Calculated properties

RPBE//rev-vdW-DF2 gives the dissociation of adsorbed AlCl3F into adsorbed AlCl2F and Cl on the Al/Ir-terminated IrAl(110) surface an activation barrier from the adsorbed reactant of 0.70 eV.

ωB97M-V//ωB97X-D3(BJ) predicts that the gas-phase ion-pair formation e⁻ + cyclohexanone → C6H9O⁺ (SMILES O=C1[CH]CCCC1) (rearranged) + H⁻ + e⁻ (remark: not checked against measurements) has a thermochemical threshold energy at 0 K of 10.57 eV.

transition-state theory on r2SCAN+rVV10 gives HfI4 adsorbed on a full inhibitor layer of (dimethylamino)trimethylsilane (bound by SiMe3(NMe2) → SiC5H14N* + ½ H2; 1.9 per nm²), less one molecule per cell, on clean Ru(0001) surface (surface cell area 1.57 nm²) (remark: not checked against measurements; with estimated vibrations) a Arrhenius activation energy of molecular desorption (250 °C) of 4.91 eV, a log10 of the prefactor of molecular desorption in s⁻¹ (250 °C) of 18.5, a log10 of the rate constant of molecular desorption in s⁻¹ (150 °C) of -40.0, a log10 of the rate constant of molecular desorption in s⁻¹ (250 °C) of -28.8 and a log10 of the rate constant of molecular desorption in s⁻¹ (350 °C) of -21.2.

r2SCAN on r2SCAN+rVV10 geometries gives an O atom (bonded to Ru; one of 4 alike) of intact adsorbed RuO4 on amorphous InGaZnO4 surface at a coverage of 6.9 OH per nm² (surface coverage 0.86 nm⁻²) (remark: one small patch, and a learned potential made the glass; the surface is metastable, as it has a lower form) a range of the initial-state O 1s shifts over the like atoms (highest less lowest) of 0.15 eV.